ZrNb$_{2}$B$_{6}$ in No. 166 by PBEsol -> enthalpy of formation -0.89 eV atom⁻¹
ordered Zr$_{0.5}$Ti$_{0.5}$N in No. 187 by r²SCAN -> enthalpy of formation -1.80 eV atom⁻¹
In$_{3}$As$_{2}$Sb in No. 119 by PET-OMAD-S (machine-learned potential) -> enthalpy of formation -0.14 eV atom⁻¹
Ti$_{3}$AlGe in No. 221 by PET-OMAD-S (machine-learned potential) -> enthalpy of formation 0.23 eV atom⁻¹
SrZn$_{2}$As$_{2}$ in No. 164 by LDA -> enthalpy of formation -0.67 eV atom⁻¹
15R-silicon carbide by PBEsol -> enthalpy of formation -0.27 eV atom⁻¹ [experiment: formation enthalpy = -65.6 kJ/mol, or -0.34 eV/atom (15R, 298 K)]
NbRuPtTi in No. 99 by PET-MAD-S 1.6 (machine-learned potential) -> enthalpy of formation -0.64 eV atom⁻¹
A15 V$_{3}$Ge by LDA -> enthalpy of formation -0.39 eV atom⁻¹ [experiment: formation enthalpy = -141.2 kJ/mol (cubic, 298 K)]
molybdenum monoboride (MoB) in No. 187 by PET-OMAD-S (machine-learned potential) -> enthalpy of formation -0.08 eV atom⁻¹ [experiment: MoB (phase not stated): formation enthalpy = -88 kJ/mol]
ZrMoC$_{2}$ in No. 187 by r²SCAN -> enthalpy of formation -0.50 eV atom⁻¹
In$_{2}$GaPAs$_{2}$ in No. 119 by LDA -> enthalpy of formation -0.23 eV atom⁻¹
AlMoC2 in P-6m2 by PET-OMat-S (machine-learned potential) -> enthalpy of formation 0.22 eV atom⁻¹
ordered Mg$_{0.5}$Zn$_{0.5}$O in No. 115 by PBEsol -> enthalpy of formation -2.06 eV atom⁻¹
lanthanum yttrium oxide (LaYO$_{3}$) in No. 187 by LDA -> enthalpy of formation -3.62 eV atom⁻¹
Sn$_{2}$SiO$_{4}$ in No. 227 by RPBE -> enthalpy of formation -1.40 eV atom⁻¹
LiAlSi in No. 129 by PET-OMAD-S (machine-learned potential) -> enthalpy of formation -0.16 eV atom⁻¹